We ran vdW-DF2 on the (11-20) surface of K2HCl in R-3m (6.4 Å film) and found that its ionization potential is 4.0 eV.
We ran PBE on a neutral aluminum-on-gallium antisite defect (Al_{Ga}) in Ga2AlAs3 in Imm2 (30-atom supercell) and found that its average outward displacement of the defect's nearest neighbors is -0.013 Å and its maximum host-atom displacement is 0.013 Å.
When a 2D sheet of Zn2PI is calculated with HSE06, the calculated widest gap in the density of states around E_F is 2.039 eV and the calculated HOMO-LUMO energy gap ΔE_HL is 2.039 eV.
We ran rev-vdW-DF2 on SnGeSeTe in Pmn21 (under -3% of biaxial strain in the (010) plane (on the ordered crystal's own axes)) and found that its a-axis lattice constant is 4.076 Å, its lattice constant b is 12.01 Å and its cell length c is 4.337 Å.
We ran MACE-MPA-0 (machine-learned potential) on a neutral Be-on-Au antisite in AuBeSb in Cmc21 (24-atom cell, from the pure elements) and found that its ΔE_f is 0.9 eV.
We ran PBEsol on a 2D sheet of BiSbS3 and found that its conduction band minimum below the vacuum level is 5.2 eV.
We ran PET-OMat-S (machine-learned potential) on Fe2Co4InAl in R-3m and found that its elastic tensor component C44 is 70.12 GPa.
When the (11-20) face of In2AsSb in R3m (slab thickness = 11.2 Å) is calculated with r²SCAN, the conduction band minimum below the vacuum level is 4.0 eV.
When the (001) face of PdAu in P2/m (slab thickness = 11.5 Å) is calculated with PBEsol, the mean nearest-neighbour distance is 2.791 Å, the height difference between the highest and lowest nuclei in the film is 9.246 Å and the shortest interatomic distance is 2.784 Å.
When CaSbAsO6 in P312 is calculated with r2SCAN+D3(BJ), the hole effective mass (harmonic mean over directions) is 3.451 m_e and the E_mix (ref. CaSb2O6 and CaAs2O6, both P-31m) is 17.37 meV/atom.
We ran PBE on a neutral phosphorus vacancy defect (Vac_{P}) in Na2Re2AsP in P4mm (+3% biaxial strain in the (001) plane, 24-atom supercell) and found that its average outward displacement of the defect's nearest neighbors is -0.265 Å and its maximum host-atom displacement is 0.514 Å.
We ran PBE+D3(BJ) on NaLiH4N2 in Fdd2 and found that its relative permittivity ε_r (electronic contribution, averaged over directions) is 2.727 and its n_avg (long-wavelength limit, mean over directions) is 1.651.